Simulation summary

With r²SCAN+rVV10, we obtain for TlNp2Br6 in C2/m, #12 a hole mass mh at 5 degrees from [10−1] of 1.3 m0, a mh* (∥ b) of 3.8 m0 and a hole mass mh at 10 degrees from [101] of 19 m0.
With r²SCAN+rVV10, we obtain for RbGaSbH in P3m1, #156 an in-plane (ab) hole effective mass of 0.27 m0 and a hole effective mass along the c axis of 12 m0.
Calculations on C15H19NO2S in P-1 with r²SCAN+rVV10 yield an effective mass of holes at 3° to the a-axis of 7.7 m0 and an effective mass of holes at 12° to the ac-plane normal of 33 m0.
Calculations on C3H6N7NaO2 in C2/c, #15 with r²SCAN+rVV10 yield a hole effective mass along the c axis of 1.6 m0.
Calculations on Ba6Sc2Ga4O15 in P2/c, #13 with r2SCAN yield a hole effective mass at 33° from the normal to the bc plane of 4.2 m0, a hole mass mh at 10 degrees from [10−1] of 7.0 m0 and a mh* (∥ b) of 8.3 m0.
With r²SCAN+U, we obtain for FeVF6 in R-3, #148 an in-plane (ab) hole effective mass of 8.5 m0 and a hole effective mass along the c axis of 6.6 m0.
Calculations on Na3ZnIn3Cl8 in R-3m, #166 with r²SCAN+rVV10 yield an in-plane (ab) hole effective mass of 4.6 m0 and a hole effective mass along the c axis of 0.54 m0.
With r²SCAN+U+rVV10, we obtain for Sn2VI6 in C2/m, #12 a hole mass mh at 9 degrees from [10−1] of 0.64 m0, a hole mass mh at 17 degrees from [101] of 1.2 m0 and a mh* (∥ b) of 1.3 m0.
With r2SCAN, we obtain for CeNpO2Te in I4mm an in-plane (ab) hole effective mass of 14 m0 and a hole effective mass along the c axis of 5.3 m0.
Calculations on RaIrCl6 in C2/c, #15 with r²SCAN+rVV10 yield a mh* (⊥ ab plane) of 3.8 m0, a hole effective mass along the a axis of 24 m0 and a mh* (∥ b) of 36 m0.
With r²SCAN+U+rVV10, we obtain for Mn2PdO6 in C2/m a mh* (∥ b) of 2.9 m0, a hole effective mass at 2° from the c axis of 5.3 m0 and a hole effective mass at 2° from the normal to the bc plane of 7.2 m0.
With r2SCAN, we obtain for ZnHfO3 in R-3c, #167 an in-plane (ab) hole effective mass of 1.0 m0 and a hole effective mass along the c axis of 4.3 m0.
With r²SCAN+rVV10, we obtain for Li2SrSnSe4 in I-42m, #121 an in-plane (ab) hole effective mass of 0.56 m0 and a hole effective mass along the c axis of 1.6 m0.
With r²SCAN+rVV10, we obtain for Ag2CdGeCl6 in R3, #146 an in-plane (ab) hole effective mass of 2.1 m0 and a hole effective mass along the c axis of 1.7 m0.
Calculations on Ca2Fe2O5 (dicalcium ferrite) in Ima2, #46 with r²SCAN+U yield a hole effective mass along the c axis of 0.41 m0 and a mh* (∥ b) of 0.60 m0.
Calculations on CmAt2 in R3m, #160 with r²SCAN+rVV10 yield an in-plane (ab) hole effective mass of 0.66 m0 and a hole effective mass along the c axis of 0.74 m0.
With r²SCAN+rVV10, we obtain for C4H4N8O2 in P21/c, #14 an effective mass of holes at 14° to the a-axis of 1.8 m0, a mh* (∥ b) of 4.0 m0 and a mh at 14° to the (001) plane normal of 9.8 m0.
With r2SCAN, we obtain for AgBi2S3Cl in P21/m, #11 a hole effective mass at 5° from the c axis of 0.58 m0, a mh* (∥ b) of 0.76 m0 and a hole effective mass at 5° from the normal to the bc plane of 0.80 m0.
Calculations on ZnSO4 (zinc sulphate) in Cmcm, #63 with r2SCAN yield a hole effective mass along the c axis of 1.8 m0, a mh* (∥ b) of 1.9 m0 and a hole effective mass along the a axis of 2.0 m0.
With r²SCAN+rVV10, we obtain for HgC2NH8Br3 in P21/m, #11 a hole effective mass at 2° from the normal to the bc plane of 7.8 m0, a mh* (∥ b) of 14 m0 and a hole effective mass at 2° from the c axis of 30 m0.
Calculations on Tl2In3I5 in C2/m with r²SCAN+rVV10 yield a mh* (∥ b) of 0.32 m0, a mh at 8° to the (001) plane normal of 0.33 m0 and an effective mass of holes at 8° to the a-axis of 0.37 m0.
Calculations on Ba3CeNp2O9 in P-3m1, #164 with r2SCAN yield an in-plane (ab) hole effective mass of 8.5 m0 and a hole effective mass along the c axis of 13 m0.
With r2SCAN, we obtain for Hf2N2Te in Immm, #71 a mh* (∥ b) of 0.33 m0, a hole effective mass along the a axis of 0.89 m0 and a hole effective mass along the c axis of 20 m0.
Calculations on RbCeON in R3m, #160 with r2SCAN yield an in-plane (ab) hole effective mass of 2.6 m0 and a hole effective mass along the c axis of 25 m0.